CdFe2PSi (space group No. 107)
functional: r²SCAN-L
remark: doubtful: the average over energy may be far from the value at the Fermi level itself, and can even change the other way
density of electronic states g(E) within roughly 0.2 eV on either side of the Fermi level: 0.837 states/eV per atom